compound & space group & system & method & remark & result \\
\hline
initially bare (110) surface of rutile GeO$_2$ after exchanging 8.4 oxygen atoms per square nanometer for 2 fluorine atoms apiece & - & in-plane supercell area: 1.07 nm2 & RPBE//r2SCAN+rVV10 & sensitive to the slab's thickness & change in vacuum level on surface modification, aligned to the potential in the slab interior 1.34 eV \\
amorphous indium gallium oxide with an atomic In:Ga ratio of 1:5 & - & In atom (bonded to 5 O and 1 H; to 5 O without the defect; 2.17 Å from the defect) at an O vacancy with one H 3.0 Å away (charge -1; as H on metal; the missing O was bonded to 3 Ga; the metals nearest to the vacant site are Ga at 1.4 Å, Ga at 1.7 Å, Ga at 2.2 Å, Ga at 3.5 Å and Ga at 3.5 Å) & HSE06 on r2SCAN geometries & such values missed their lab check, which had only other elements; a learned potential made the glass; metals trap two of the electrons, and in HSE06 such forms are almost never as stable as charge +1; includes a lasting rearrangement of the glass & quadrupole coupling constant C_Q of ¹¹⁵In 232 MHz \\
B substituting for Si, plus added H, near the SiO$_2$/Si(001) interface in structural model 2 & - & 2.8 angstroms inside the silicon from interface 1 & HSE06 & one site in one model & net spin magnetic moment in charge state -2 0.00 Bohr magnetons \\
ALD surface step H$_2$O* + Cl* → HCl* + OH* on Rh(211) with 5.6 nm⁻² of preadsorbed Cl & - & periodic surface cell of 1.07 square nanometres & RPBE//rev-vdW-DF2 & not checked against measurements & ΔE of reaction with adsorbates at infinite separation 0.87 eV \\
(CH3)2NNH2(ads) → CH3N(CH2)NH2(ads) + H(ads) on Ir(111) at a CO precoverage of 7.8 nm⁻² & - & 1.03 nm² cell & r2SCAN+rVV10//rev-vdW-DF2 & the same calculation in rev-vdW-DF2 missed its lab check on clean surfaces' barriers; the layer rearranges into a higher form than its reference, and a lower one may exist; any barrier to entering the layer is left out & TS energy vs. gas-phase reactant -0.49 eV \\
polar orthorhombic (Pca21) ZrO2 with Y on 3.12% of the cation sites and H on 1.56% of the anion sites & - & stress-free, one quasi-random Zr31YO63H cell, lowest unconstrained path found for polarization reversal in 32 formula units & r2SCAN+rVV10 & - & saddle-point volume per cation site 34.07 Å3; calculated E$_g$ (at the transition state) 4.6 eV \\
MgO & Fm-3m & Tc on Mg's site, charge +1, spin 1, about D4h symmetry & HSE06 & - & sum of Mg atomic spin populations 0.01 electrons; sum of O atomic spin populations 0.35 electrons; sum of Tc atomic spin populations 1.64 electrons \\
amorphous indium zinc oxide with an atomic In:Zn ratio of 2:1 & - & In atom (bonded to 5 O and 1 H; to 5 O without the defect; 1.87 Å from the defect) at interstitial H (charge -1; as H on metal; nearest metals In at 1.8 Å, In at 1.9 Å, Zn at 2.6 Å, In at 3.2 Å and Zn at 3.5 Å) & LAK on r2SCAN geometries & such values missed their lab check, which had only other elements; a learned potential made the glass; usually not the lowest form at this charge & quadrupole coupling constant C_Q of ¹¹⁵In 118 MHz \\